DFT results

| Compound | System | Functional | Remark | Result |
|---|---|---|---|---|
| freestanding Hf0.5Zr0.5O2 membrane with (110) faces and 8 cation layers, derived from the monoclinic P21/c polymorph | alternating Hf and Zr planes, 3 O per surface per 38 Å² cell replaced by 2 F each | r2SCAN+rVV10 | not checked against measurements | spacing between cation layers 1 and 2 (counted from the face with the higher vacuum level) 1.611 Å; spacing between cation layers 2 and 3 (counted from the face with the higher vacuum level) 2.102 Å; spacing between cation layers 3 and 4 (counted from the face with the higher vacuum level) 1.527 Å; spacing between cation layers 4 and 5 (counted from the face with the higher vacuum level) 2.107 Å; spacing between cation layers 5 and 6 (counted from the face with the higher vacuum level) 1.518 Å; spacing between cation layers 6 and 7 (counted from the face with the higher vacuum level) 2.114 Å |
| freestanding HfO2 membrane with (011) faces and 8 cation layers, derived from the monoclinic P21/c polymorph | after adsorption of 3 H2O per 37 Å² on each of the two surfaces | r2SCAN+rVV10 | not checked against measurements | spacing between cation layers 1 and 2 (counted from the surface, mean of both faces) 1.590 Å; spacing between cation layers 2 and 3 (counted from the surface, mean of both faces) 2.108 Å; spacing between cation layers 3 and 4 (counted from the surface, mean of both faces) 1.564 Å; spacing between cation layers 4 and 5 (counted from the surface, mean of both faces) 2.126 Å |